DFT results

Ag5BiF8 (C2/m) by r2SCAN (remark: without LO-TO splitting) → top zone-centre optical mode 405 1/cm
In2Al (I4/mcm, no. 140) by PBEsol (remark: without LO-TO splitting) → top zone-centre optical mode 353 1/cm
GeSb2Se2Te2 (R-3m, no. 166), +1% biaxial strain parallel to (10-10) by PBEsol (remark: without LO-TO splitting) → top zone-centre optical mode 174 1/cm
TaMo2W3 (P4/mmm) by PBEsol (remark: without LO-TO splitting) → top zone-centre optical mode 268 1/cm
CuSnF6 (P-1, no. 2), -1.5% [010] uniaxial strain by HSE06 (remark: without LO-TO splitting) → top zone-centre optical mode 634 1/cm
ScYO2 (R-3m, no. 166), cell parameters taken from LaYO2 by MACE-MPA-0 (machine-learned potential) (remark: without LO-TO splitting) → top zone-centre optical mode 488 1/cm
YRu2GaSi (I4mm) by MACE-MPA-0 (machine-learned potential) (remark: without LO-TO splitting) → top zone-centre optical mode 353 1/cm
Hg3Te2Cl2 (I213, no. 199) by r2SCAN (remark: without LO-TO splitting) → top zone-centre optical mode 184 1/cm
RaS2 (C2/c, no. 15), -0.8% biaxial strain parallel to (001) by HSE06 (remark: without LO-TO splitting) → top zone-centre optical mode 492 1/cm
NaCl2 (I4/mmm, no. 139) by MACE-MPA-0 (machine-learned potential) (remark: without LO-TO splitting) → top zone-centre optical mode 476 1/cm
Hf2S (P63/mmc, no. 194), +1.2% [11-20] uniaxial strain by SevenNet-l3i5 (machine-learned potential) (remark: without LO-TO splitting) → top zone-centre optical mode 326 1/cm
Hg3Zn4Se7 (R3, no. 146) by PBEsol (remark: without LO-TO splitting) → top zone-centre optical mode 214 1/cm
W5Ta4 (C2/m, no. 12) by MACE-MPA-0 (machine-learned potential) (remark: without LO-TO splitting) → top zone-centre optical mode 186 1/cm
MgBi2HfO6 (R3, no. 146), [11-20], [0001] shear strain component = +4.5% by r2SCAN (remark: without LO-TO splitting) → top zone-centre optical mode 699 1/cm
YSF (Pnma, no. 62) by r2SCAN (remark: without LO-TO splitting) → top zone-centre optical mode 467 1/cm
TiMoN2 (Amm2) by PBEsol (remark: without LO-TO splitting) → top zone-centre optical mode 643 1/cm